DFT results

RPBE predicts that a Mo-on-Sc substitution in L12 scandium trialuminide [Pm-3m] (remark: not checked against measurements) has a V_rel of -10.6 Å^3, a slope of the defect formation energy versus biaxial strain in the (001) plane (tensile positive) of 86 meV/% and a ∂E_form/∂ε for [100] uniaxial loading with free lateral relaxation, tensile strain positive of 35 meV/%.
ωB97M(2) with measured sublimation enthalpies gives the formation of solid ruthenium from RuCl₄(g) and 2 H₂(g) with release of 4 HCl(g) (remark: the same calculation in ωB97M-V missed its lab check) a ΔHr at 298 K of -2.62 eV.